LiLuTe₂ (P3̄m1) was studied in HSE06 hybrid DFT, where its calculated band gap equals 1.68 eV.

Phosphorus-site selenium (SeP) (site 1 of 3) in W₂P₃ (C2/m) (substitution level 1/18) was studied in SOGGA11, where its density of states within about 0.4 eV of the Fermi level equals 0.357 states/eV per atom.